Simulation summary

[DFT (PBE)] trigonal In2GaAs2Sb (space group P-3m1), -2.4% biaxial strain in the (0001) plane: average volume per atom = 23.6 A^3/atom
[DFT (PBE)] rhombohedral InSc2AlO6 (space group R3), +1.5% biaxial strain in the (0001) plane, other dimensions held: m_e* = 0.48 m0
[rev-vdW-DF2] monoclinic MnNiCl2I2 (space group Cm): largest local magnetic moment (spin contribution) = 4.347 μ_B
[DFT-LDA] monoclinic PdNiSi2 (space group P2_1), -0.75% uniaxial strain along [001]: average volume per atom = 12.3 A^3/atom
[PBE0] trigonal ordered In0.5Ga0.5As (space group P3m1): calculated minimum vertical band gap = 1.052 eV [observed: In0.5Ga0.5As (alloy, F-43m): band gap 0.72 eV (polycrystal, 300 K, direct, n = 5e16 to 2.5e18 cm-3, photoconductivity)]
[LAK] B1 GeC: average volume per atom = 10.3 A^3/atom
[PET-OMat-S (machine-learned potential)] rhombohedral Ca2LaFeO6 (space group R-3), -2.4% biaxial strain in the (0001) plane: average volume per atom = 13.2 A^3/atom
[DFT (PBE)] orthorhombic TiBi2S6 (space group Fdd2), -1.5% biaxial strain in the (001) plane: longest Bi bond length in the first coordination shell = 2.720 Å, strain along the (001) plane normal = 0.567 %
[DFT (PBEsol)] cubic NiW3 (space group Fm-3m): formation energy from the elements = 0.26 eV/atom
[PW91] orthorhombic ZrPb2O6 (space group C222) (remark: doubtful: it includes the strain energy of another functional's geometry): formation energy from the elements = -1.43 eV/atom
[PBE+D3(BJ)] hexagonal SbB2As3 (space group P-6m2), +1% biaxial strain in the (0001) plane: average volume per atom = 21.2 A^3/atom
[SevenNet-0 (machine-learned potential)] Mn3Fe3Ga2 (space group Amm2): G_Hill = 35.86 GPa, E_VRH = 95.48 GPa